First-principles data

With HISS+SOC, we obtain for Hf2TiTe3H6 (Cm) an excess enthalpy over a mechanical mixture of R3m HfTeH2 and R3m TiTeH2 of 9.256 meV atom⁻¹.